aniline adsorbed on hydroxylated β-Ga2O3(010), with 5.8 terminal OH and 5.8 bridging OH per nm², intact molecule, surface coverage 0.73 nm^-2; HSE06-D3//r2SCAN+rVV10 (remark: not checked against measurements); adsorption energy (negative if bound) -1.20 eV
CO/C54-TiSi2(001), clean surface, intact molecule, surface coverage 0.64 nm^-2; RPA@PBEsol//r2SCAN+rVV10 (remark: not checked against measurements; the thin slab distorts; the surface is metastable, as it has a lower form); adsorption energy (negative if bound) -1.26 eV